Al12P10SbAs (space group Amm2, no. 38) was studied in PET-MAD-S 1.6 (machine-learned potential), where its shear modulus (VRH average) equals 44.60 GPa, its Hill-averaged Young's modulus equals 111.7 GPa, its maximum zone-centre phonon frequency ω_max of the modelled cell equals 462.3 cm⁻¹ and its mixing enthalpy with respect to Pmm2 Al6P5As and Pmm2 Al6P5Sb equals 3.514 meV atom⁻¹.
Within PBE, the (001) surface of γ-TeO2 (space group P212121) (13.2 Å film) is found to have an IP of 6.9 eV.